compound, symmetry, system, functional, remark, specific surface energy [J m⁻²]
Cs2NiPo2, #71, "(0 1 0) surface, 12.6 Å thick", r2SCAN+rVV10, doubtful: it includes the strain energy of another functional's geometry, 0.43
Mg4AgIn5, P4/mmm, "(110) surface, 9.1 Å film", r2SCAN meta-GGA, -, 0.65
WFePt2, P4/mmm, "(110) surface, 3.8 Å film", r2SCAN meta-GGA, -, 2.48
PbCd3Se2Te2, #38, "(0 1 0) surface, 10.1 Å thick", PET-OMat-S (machine-learned potential), -, 0.11
InScO3, #160, "(11-20) surface, 3.4 Å thick", r2SCAN meta-GGA, -, 1.15
Sr2YS3, #164, "(11-20) surface, 8.1 Å thick", optB88-vdW, doubtful: it includes the strain energy of another functional's geometry, 1.10
NiAu2Zn2, #12, "(0 0 1) surface, 10.6 Å thick", vdW-DF2, doubtful: it includes the strain energy of another functional's geometry, 0.21
Co2NiAg, P4mm, "(110) surface, 5.5 Å film", DFT (PBEsol), -, 1.99